DFT results

[PBE0] MgSrBaP₂ (Cmc2₁): elastic Debye temperature = 303.7 K
[GGA-PBEsol] TiSiC2 (R3m): elastic Debye temperature = 627.2 K
[DFT-LDA] BiIr₂Hf₂Sb (P4̄m2): elastic Debye temperature = 268.0 K
[MACE-MPA-0 (machine-learned potential)] copper niobate (P1̄) (remark: not the ground state): elastic Debye temperature = 430.2 K
[r²SCAN] Ga5P2As3 (I-4m2): elastic Debye temperature = 384.3 K
[DFT-LDA] ScTeH (P6̄m2): elastic Debye temperature = 446.4 K
[GGA-PBEsol] BaSrSc4In2Ga2 (Amm2): elastic Debye temperature = 239.3 K
[GGA-PBEsol] PbAl₃Ta₂ (Fmmm): elastic Debye temperature = 271.8 K
[r²SCAN] silica (C222₁), under an applied pressure of 2 GPa: elastic Debye temperature = 439.8 K [observed: SiO2 (amorphous) at ambient pressure: Debye temperature = 494 K (from elastic constants, Spectrosil fused silica, sound velocities)]
[vdW-DF-cx] LaPdSi (P-6m2) (remark: doubtful: it relaxed to a cell whose proportions differ from the given one's by over 8%): elastic Debye temperature = 220.7 K
[GGA-PBEsol] RbAsTe₂ (R3m): elastic Debye temperature = 189.4 K
[GGA-PBEsol] AlMg₂In₃Y₃La₃ (Imm2): elastic Debye temperature = 250.7 K
[optB86b-vdW] Mg₂SrH₆ (P4/mmm): elastic Debye temperature = 487.0 K
[GGA-PBEsol] La2InGa (P4/mmm): elastic Debye temperature = 207.4 K
[GAM] AgRbS (P6₃/mmc): elastic Debye temperature = 206.1 K
[HSE] AgPdZr₄ (Cmmm): elastic Debye temperature = 315.5 K
[GGA-PBEsol] BiTaBaO₆ (P312): elastic Debye temperature = 280.8 K
[GGA-PBEsol] Al₉HfTa₂ (Fmmm): elastic Debye temperature = 507.3 K
[GGA-PBEsol] MoCu2Ag (P4/mmm): elastic Debye temperature = 340.5 K
[GGA-PBEsol] gallium tantalate (F4̄3m): elastic Debye temperature = 262.2 K
[DFT-LDA] Bi₂SnZn (R3m): elastic Debye temperature = 153.7 K
[SOGGA] Cs2K2ZnP2 (R-3m): elastic Debye temperature = 162.1 K
[GGA-PBEsol] PdMoTiZr (F4̄3m): elastic Debye temperature = 374.5 K
[GGA-PBEsol] RhRuLa (Imma): elastic Debye temperature = 269.6 K
[Stillinger-Weber (force field)] Zn₅S₂Te₃ (Imm2): elastic Debye temperature = 282.5 K
[GGA-PBEsol] Cu₃CoMg₂ (R3̄m): elastic Debye temperature = 406.5 K
[PET-OMat-S (machine-learned potential)] Fe₃V₅ (Cmmm): elastic Debye temperature = 499.4 K
[MACE-MPA-0 (machine-learned potential)] Al₂YCu₃O₆ (C2/m): elastic Debye temperature = 505.5 K
[MACE-MPA-0 (machine-learned potential)] AcLaTl2S4 (P2/m): elastic Debye temperature = 186.4 K
[GGA-PBEsol] SnCd₂K₂Te₄ (C2/m): elastic Debye temperature = 151.2 K
[GGA-PBEsol] Ag₂ICl (P4/mmm): elastic Debye temperature = 157.4 K
[PET-OMat-S (machine-learned potential)] Al₂Ga₃AsSb₄ (Imm2): elastic Debye temperature = 269.6 K